Simulation summary

| crystal | system | method | result |
|---|---|---|---|
| F in place of one Mo atom 3.1 Å below the Si-terminated tetragonal MoSi2(112) surface | F relaxes off the site | rev-vdW-DF2 | Δz of F from the topmost clean-surface atoms (positive outward) -2.60 angstrom; off-centre displacement of the fluorine atom 0.89 angstrom; F–Si NN distance 1.76 angstrom; Bader effective charge of F -0.94 e; maximum host-atom displacement 0.60 angstrom |
| F substituting for one Si atom at a depth of 2.8 Å in Si/Ti-terminated C54-TiSi$_{2}$(131) | axes a < b < c | rev-vdW-DF2 | Δz of F from the topmost clean-surface atoms (positive outward) -2.94 angstrom; off-centre displacement of the fluorine atom 0.46 angstrom; F–Ti NN distance 2.16 angstrom; F–Si NN distance 2.61 angstrom; Bader effective charge of F -0.81 e; maximum host-atom displacement 0.37 angstrom |